Relaxed structures from a DFT study of these cases:
- a Si dangling bond (backed by three Si) with added Cl near the interface of HfSiO4 on Si(001)
- a Si dangling bond (backed by three Si) near the interface of HfSiO4 on Si(001)

They can include metastable forms and reference structures, such as a clean host or a free molecule. Learned potentials proposed many of the starting structures, and made any amorphous part.

A periodic cell (ClH3Hf19O88Si123), relaxed in r2SCAN:
234
Lattice="10.8885 0 0 0 10.8885 0 -1.2979 0.0441 32.6726" pbc="T T T"
O 9.243 1.431 0.146
O 1.188 3.93 0.089
O 3.592 6.823 0.085
Si 4.821 5.777 0.442
Si 5.638 10.226 0.433
Si 0.244 5.232 0.45
Si 8.101 2.505 0.631
Si 10.347 0.348 0.691
Si 2.542 7.933 0.718
Si 2.272 2.885 0.761
Si 7.44 8.614 0.772
Si 9.316 4.193 1.731
Si 6.475 1.238 1.758
Si 3.837 9.536 1.848
Si 3.837 4.157 1.911
Si 6.405 6.855 1.88
Si 9.197 9.599 1.947
Si 1.032 1.414 2.055
Si 1.091 6.74 2.055
Si 7.882 5.48 3.118
Si 5.184 2.686 3.151
Si 10.56 8.176 3.249
Si 2.462 10.889 3.235
Si 7.836 0.05 3.308
Si 10.566 2.855 3.292
Si 5.086 8.168 3.319
Si 2.491 5.44 3.386
Si 6.552 4.08 4.515
Si 3.797 1.392 4.583
Si 9.214 1.444 4.619
Si 9.182 6.822 4.583
Si 1.08 9.531 4.587
Si 6.483 9.545 4.641
Si 1.068 4.111 4.688
Si 3.792 6.833 4.722
Si 10.604 0.042 5.926
Si 5.131 0.036 5.977
Si 2.433 2.719 5.986
Si 7.866 2.776 5.978
Si 5.204 5.434 5.951
Si 10.566 5.495 5.974
Si 2.407 8.205 6.014
Si 7.851 8.177 5.977
Si 1.064 1.367 7.345
Si 6.505 1.4 7.319
Si 3.808 4.102 7.309
Si 1.035 6.843 7.34
Si 9.239 9.562 7.29
Si 9.228 4.125 7.35
Si 6.516 6.807 7.356
Si 3.777 9.57 7.36
Si 2.418 0.028 8.729
Si 7.871 0.023 8.652
Si -0.297 2.748 8.695
Si 5.158 2.758 8.681
Si 2.43 5.473 8.651
Si 7.878 5.469 8.732
Si -0.31 8.213 8.681
Si 5.141 8.186 8.702
Si 3.811 1.41 10.044
Si 9.202 1.379 10.035
Si 1.093 4.121 10.032
Si 6.53 9.556 10.044
Si 6.496 4.103 10.076
Si 3.758 6.824 10.052
Si 9.238 6.862 10.06
Si 1.049 9.537 10.069
Si -0.332 0.015 11.387
Si 5.172 0.045 11.392
Si 7.836 2.71 11.426
Si 2.481 2.79 11.394
Si -0.266 5.498 11.379
Si 5.127 5.481 11.417
Si 2.406 8.175 11.438
Si 7.873 8.2 11.435
Si 1.09 1.389 12.637
Si 9.232 4.126 12.668
Si 3.817 9.566 12.725
Si 3.816 4.133 12.836
Si 1.055 6.816 12.833
Si 6.479 6.842 12.775
Si 9.218 9.569 12.811
Si 6.475 1.365 12.854
Si -0.243 2.768 13.932
Si 2.427 0.052 14.009
Si 7.84 5.412 14.05
Si 5.154 8.257 14.15
Si 5.14 2.757 14.247
Si 2.455 5.487 14.212
Si -0.335 8.185 14.175
Si 7.836 10.875 14.219
Si 9.305 1.463 15.299
Si 1.039 4.049 15.423
Si 9.073 6.834 15.441
Si 1.138 9.578 15.409
Si 3.653 1.391 15.509
Si 6.588 4.087 15.582
Si 3.842 6.883 15.558
Si 6.507 9.507 15.693
Si -0.142 0.21 16.614
Si -0.513 5.314 16.591
Si 5.609 5.887 16.722
Si 8.343 2.981 16.796
Si 2.722 8.54 16.828
Si 4.883 10.803 16.83
Si 2.001 2.459 16.889
Si 7.306 7.557 16.895
O 9.347 4.214 17.257
O 0.887 1.289 17.381
O 3.834 9.653 17.531
H 9.966 10.35 17.628
O 0.31 6.194 17.677
O 5.341 0.835 18.113
O 8.181 2.05 18.095
H 5.236 5.531 18.113
O 2.054 8.223 18.289
O 2.366 3.002 18.368
O 7.609 7.553 18.508
Hf 0.56 7.182 19.317
O 3.131 0.659 19.617
Si 4.764 1.016 19.609
O -0.336 0.469 19.832
O 9.89 8.581 19.772
Hf 3.173 9.432 19.891
Hf 8.815 1.738 19.952
Hf 1.496 2.116 19.974
O 9.79 5.903 20.009
O -0.137 3.28 20.142
O 4.133 7.749 20.091
O 5.071 2.463 20.232
O 4.314 5.062 20.249
O 7.488 0.402 20.301
O 1.924 6.266 20.326
O 1.248 9.233 20.343
O 8.299 3.655 20.438
Hf 8.22 7.307 20.372
Si -0.253 9.862 20.506
O 5.181 10.553 20.474
Si 9.689 4.404 20.718
Si 3.495 6.384 20.735
Si 4.22 3.636 21.008
O 2.679 3.187 21.088
O 7.58 9.006 21.278
Si 6.601 10.38 21.444
O 7.022 6.242 21.658
O 1.37 0.967 21.876
O 3.149 9.777 22.049
O 9.313 1.686 22.095
O -0.65 9.928 22.067
O 9.928 4.744 22.294
O 3.602 6.583 22.316
O 9.274 7.377 22.353
O 4.879 3.899 22.501
O 5.717 9.264 22.608
Si 2.649 0.315 22.707
O 6.898 0.589 22.654
O 3.82 1.37 22.909
Si 8.002 1.694 23.114
Si 9.637 6.047 23.225
Hf 7.326 8.023 23.203
Hf -0.198 0.424 23.304
Hf 6.525 5.061 23.328
Hf 4.108 8.21 23.319
O 7.313 3.131 23.363
O 5.714 6.985 23.902
O 2.059 8.002 24.015
O 1.831 0.037 24.093
O 8.225 5.917 24.058
Hf 4.558 2.692 24.197
O 0.025 6.188 24.182
O 8.894 1.033 24.345
O 7.819 9.166 24.665
Si 1.322 6.83 24.881
O -0.251 10.048 24.937
O 5.651 1.306 25.017
O 3.942 9.253 25.141
O 5.605 4.392 25.169
O 2.424 5.68 25.22
O 2.995 3.127 25.323
Hf 1.72 9.451 25.71
Hf 8.851 10.358 25.781
Si 2.514 4.399 26.209
O 0.936 7.698 26.193
Si 5.892 1.099 26.58
Si 4.504 9.272 26.665
O 7.436 0.706 26.91
O 1.054 4.278 26.932
O -1.062 1.204 26.952
O 5.606 8.132 26.99
O 5.068 10.715 27.088
Hf 5.7 4.421 27.211
O 1.197 10.655 27.202
O 5.59 2.492 27.307
O 3.574 4.613 27.45
O 9.029 9.216 27.381
O 3.134 9.112 27.499
O 7.622 4.696 27.729
Si 0.201 0.793 27.818
O 1.13 2.023 28.407
O 5.192 6.144 28.632
Si 5.802 7.651 28.552
Hf 8.401 1.103 28.672
Hf 0.599 4.1 28.781
O 7.402 7.678 28.849
O 9.572 3.21 28.893
Si 8.485 8.898 28.86
Si 8.646 4.599 28.979
O -0.926 5.616 29.044
O 3.534 0.85 29.065
O -0.592 0.312 29.184
O 7.835 10.262 29.434
O 4.922 8.596 29.503
Si 2.308 1.701 29.588
O 5.25 3.814 29.55
O 1.623 5.725 29.633
Hf 3.353 9.778 29.639
Hf 3.683 5.051 29.703
O 7.171 2.077 29.786
O -1.09 8.508 29.799
O 2.41 3.314 29.904
O 1.615 8.784 29.914
O 7.725 4.557 30.325
Si 6.551 3.406 30.43
Hf 0.176 7.021 30.379
O 1.576 0.673 30.621
Hf 0.19 10.104 30.734
O 3.973 5.395 31.598
O 3.88 10.221 31.552
O -0.918 6.082 31.709
Cl 6.987 7.755 31.775
O 6.115 3.195 31.964
O 0.405 8.425 32.047
O -1.049 10.779 32.053
H 1.68 2.226 32.344

A periodic cell (ClH3Hf19O88Si123), relaxed in HSE06:
234
Lattice="10.8885 0 0 0 10.8885 0 -1.2979 0.0441 32.6726" pbc="T T T"
O 1.188 3.92 0.125
O 3.603 6.813 0.114
O 9.259 1.416 0.171
Si 0.25 5.223 0.473
Si 4.827 5.764 0.456
Si 5.643 10.218 0.455
Si 8.117 2.491 0.641
Si 10.359 0.334 0.713
Si 2.55 7.922 0.732
Si 2.275 2.877 0.786
Si 7.44 8.612 0.801
Si 9.324 4.181 1.746
Si 6.488 1.227 1.771
Si 3.845 4.147 1.927
Si 6.412 6.842 1.894
Si 3.846 9.522 1.866
Si 9.203 9.591 1.969
Si 1.04 1.402 2.077
Si 1.099 6.732 2.071
Si 7.891 5.468 3.129
Si 5.195 2.675 3.161
Si 2.473 10.876 3.249
Si 7.843 0.042 3.322
Si 10.574 2.846 3.305
Si 5.094 8.155 3.331
Si 10.567 8.166 3.264
Si 2.501 5.431 3.398
Si 6.562 4.069 4.522
Si 3.809 1.381 4.59
Si 9.223 1.435 4.63
Si 9.19 6.81 4.592
Si 1.09 9.52 4.597
Si 6.492 9.533 4.649
Si 1.077 4.101 4.696
Si 3.801 6.822 4.733
Si 10.613 0.031 5.929
Si 5.141 0.025 5.982
Si 2.443 2.708 5.989
Si 7.875 2.767 5.984
Si 5.215 5.422 5.954
Si 10.576 5.484 5.979
Si 2.416 8.194 6.021
Si 7.86 8.166 5.981
Si 1.074 1.356 7.345
Si 6.514 1.389 7.32
Si 3.819 4.091 7.308
Si 1.045 6.832 7.342
Si 9.25 9.552 7.29
Si 9.238 4.115 7.352
Si 6.526 6.795 7.357
Si 3.787 9.56 7.362
Si 7.882 0.012 8.648
Si 2.441 5.462 8.646
Si 2.427 0.017 8.727
Si -0.286 2.737 8.692
Si 5.168 2.748 8.677
Si 7.889 5.458 8.73
Si -0.3 8.204 8.678
Si 5.152 8.175 8.698
Si 3.821 1.4 10.037
Si 9.213 1.368 10.028
Si 1.104 4.109 10.023
Si 3.768 6.814 10.045
Si 6.542 9.545 10.036
Si 6.506 4.091 10.07
Si 9.248 6.852 10.053
Si 1.059 9.526 10.063
Si 5.184 0.035 11.377
Si 7.847 2.698 11.416
Si 2.492 2.781 11.385
Si -0.254 5.486 11.364
Si 5.138 5.471 11.405
Si 2.418 8.165 11.428
Si 7.884 8.19 11.423
Si -0.322 10.894 11.377
Si 1.101 1.379 12.624
Si 9.244 4.117 12.651
Si 3.831 9.557 12.708
Si 6.484 1.353 12.839
Si 3.829 4.122 12.822
Si 1.067 6.802 12.816
Si 6.491 6.831 12.76
Si 9.227 9.558 12.797
Si -0.234 2.759 13.914
Si 2.444 0.043 13.989
Si 7.852 5.402 14.03
Si 5.168 8.248 14.129
Si 5.153 2.748 14.229
Si 2.468 5.478 14.193
Si -0.323 8.171 14.15
Si 7.841 10.862 14.201
Si 9.309 1.451 15.273
Si 1.052 4.04 15.401
Si 9.084 6.824 15.416
Si 1.152 9.562 15.375
Si 3.668 1.383 15.489
Si 3.858 6.878 15.532
Si 6.605 4.077 15.56
Si 6.516 9.492 15.676
Si -0.132 0.193 16.568
Si -0.501 5.306 16.563
Si 5.626 5.881 16.692
Si 8.357 2.97 16.777
Si 2.737 8.534 16.803
Si 4.893 10.794 16.813
Si 2.006 2.442 16.86
Si 7.323 7.545 16.876
O 9.361 4.204 17.217
O 0.901 1.266 17.318
O 3.841 9.649 17.506
H 9.987 10.338 17.594
O 0.309 6.184 17.658
O 5.351 0.817 18.101
O 8.205 2.055 18.086
H 5.238 5.521 18.077
O 2.356 2.973 18.345
O 2.072 8.213 18.261
O 7.636 7.538 18.485
Hf 0.585 7.171 19.291
O 3.155 0.655 19.613
Si 4.785 1.008 19.598
O -0.324 0.458 19.816
O 9.917 8.567 19.758
Hf 8.832 1.732 19.942
Hf 3.195 9.428 19.876
Hf 1.524 2.117 19.977
O 9.815 5.894 20.003
O -0.114 3.27 20.145
O 4.15 7.744 20.062
O 5.089 2.459 20.215
O 4.344 5.061 20.244
O 7.5 0.403 20.297
O 1.953 6.261 20.297
O 1.27 9.228 20.313
O 8.329 3.649 20.433
Hf 8.244 7.3 20.354
Si -0.229 9.852 20.486
O 5.2 10.549 20.466
Si 9.715 4.398 20.713
Si 3.518 6.385 20.714
Si 4.25 3.634 20.998
O 2.71 3.191 21.077
O 7.595 8.996 21.261
Si 6.621 10.372 21.434
O 7.056 6.239 21.654
O 1.389 0.963 21.867
O 3.167 9.774 22.039
O -0.617 9.917 22.045
O 9.328 1.669 22.089
O 9.952 4.742 22.286
O 3.619 6.602 22.29
O 9.293 7.37 22.339
O 4.907 3.888 22.491
O 6.921 0.573 22.649
O 5.739 9.255 22.598
Si 2.664 0.307 22.698
O 3.824 1.367 22.916
Si 8.021 1.68 23.109
Si 9.659 6.045 23.211
Hf 7.347 8.014 23.186
Hf -0.184 0.409 23.291
Hf 6.557 5.049 23.32
Hf 4.131 8.207 23.318
O 7.337 3.117 23.355
O 5.736 6.974 23.881
O 8.251 5.911 24.046
O 2.088 7.989 24.023
O 1.838 10.911 24.076
Hf 4.567 2.692 24.194
O 0.047 6.188 24.165
O 8.915 1.018 24.336
O 7.852 9.143 24.655
Si 1.336 6.824 24.88
O -0.24 10.045 24.928
O 5.657 1.313 25.02
O 3.95 9.245 25.149
O 5.628 4.384 25.16
O 2.427 5.673 25.232
O 3.011 3.131 25.323
Hf 1.728 9.446 25.704
Hf 8.862 10.341 25.778
Si 2.526 4.392 26.215
O 0.94 7.696 26.181
Si 5.903 1.097 26.577
Si 4.503 9.277 26.674
O 7.442 0.685 26.905
O 1.076 4.261 26.943
O -1.062 1.19 26.963
O 5.6 8.136 27.002
O 5.068 10.722 27.082
Hf 5.715 4.418 27.208
O 1.197 10.661 27.183
O 5.621 2.491 27.305
O 9.033 9.209 27.388
O 3.592 4.604 27.45
O 3.135 9.123 27.504
O 7.633 4.694 27.735
Si 0.205 0.781 27.822
O 1.128 2.01 28.42
O 5.196 6.136 28.631
Si 5.798 7.646 28.559
Hf 8.407 1.09 28.67
Hf 0.604 4.088 28.786
O 9.578 3.2 28.889
O 7.396 7.683 28.856
Si 8.491 8.89 28.864
Si 8.653 4.584 28.982
O 3.528 0.838 29.087
O -0.918 5.596 29.06
O -0.585 0.297 29.186
O 7.85 10.253 29.439
O 4.912 8.579 29.51
Si 2.302 1.688 29.601
O 5.263 3.81 29.563
O 1.625 5.709 29.644
Hf 3.691 5.035 29.714
Hf 3.356 9.771 29.663
O 7.182 2.068 29.783
O -1.087 8.492 29.805
O 2.411 3.301 29.903
O 1.615 8.787 29.925
O 7.737 4.54 30.327
Si 6.565 3.391 30.434
Hf 0.176 7.005 30.395
O 1.572 0.665 30.634
Hf 0.186 10.092 30.745
O 3.966 5.379 31.61
O 3.886 10.213 31.575
O -0.905 6.068 31.731
Cl 6.974 7.773 31.796
O 6.14 3.175 31.969
O 0.421 8.409 32.054
O -1.035 10.758 32.083
H 1.673 2.223 32.358
